Computed values

| formula | space group | theory | remark | net magnetic moment [μB per atom] |
|---|---|---|---|---|
| monoclinic AgFeO8Se2 | C2/m | r2SCAN+U | - | 0.00 |
| orthorhombic InLa2N | Cmcm | r²SCAN | - | 0.00 |
| cubic Cr2MgSe4 | Fd-3m | r2SCAN+rVV10 | - | 0.86 |
| cubic Cu4InMg | F-43m | r²SCAN | - | 0.00 |
| tetragonal Li2P2Sr | I4/mmm | HSEsol | - | 0.00 |
| tetragonal Fe7Ge | P4/mmm | r²SCAN | - | 2.28 |
| orthorhombic BiO7Ru2 | I212121 | r²SCAN | - | 0.00 |
| orthorhombic Ba2MnO4 | Pnma | r²SCAN | - | 0.00 |
| MnFeP2 | P21/m | r²SCAN | - | 0.00 |
| orthorhombic Al2Se4Sr | Fddd | r²SCAN | - | 0.00 |
| CaPbZr2O6 | P1 | r2SCANh | - | 0.00 |
| monoclinic F2Mg5O8Si2 | P21/c | r2SCAN+rVV10 | - | 0.00 |
| rhombohedral BiGeTe3 | R-3 | r2SCAN+rVV10 | - | 0.00 |
| NbNi12Sb3 | P4/mmm | r²SCAN | the magnetic order is undecided | 0.00 |
| Ag2BeSnTe4 | I-42m | r2SCAN+rVV10 | - | 0.00 |
| monoclinic KBC2NH9 | P21/c | HSE06+D3 | - | 0.00 |
| triclinic Ni7O24P6 | P-1 | r2SCAN+U | the magnetic order is undecided | 0.27 |
| orthorhombic Pb2Pt3Se2 | Cmcm | r2SCAN+rVV10 | - | 0.00 |
| BaSr2Y2Cu2PtO10 | Cm | r2SCAN+U+rVV10 | - | 0.00 |
| cubic Al (aluminum) | Fm-3m | r²SCAN | - | 0.00 |
| tetragonal Cu3MnPt4 | I4/mmm | r²SCAN | - | 0.00 |
| SiAs4Se8 | F-43m | r2SCAN+rVV10 | - | 0.00 |
| monoclinic H4Li3Pd2 | C2/m | r²SCAN | - | 0.00 |
| L12 InNi3 | - | r²SCAN | - | 0.23 |
| Cs2VF5 | Pnma | r2SCAN+U | - | 0.00 |
| cubic H7MgNdNi4 | F-43m | r²SCAN | 4f moments left out; the magnetic order is undecided | 0.08 |
| Ti3Zn2Al2 | Cmmm | PBEsol | - | 0.00 |
| orthorhombic Te5Tm | Cmcm | r2SCAN+rVV10 | 4f moments left out | 0.00 |
| orthorhombic CdS4Sr3 | Pmmm | r²SCAN | - | 0.00 |
| Fe4Al3 | I4/mmm | r²SCAN | - | 0.00 |
| ScTiO3 | R-3 | r2SCAN+U | - | 0.00 |
| monoclinic C7Nb10 | C2/m | r²SCAN | - | 0.00 |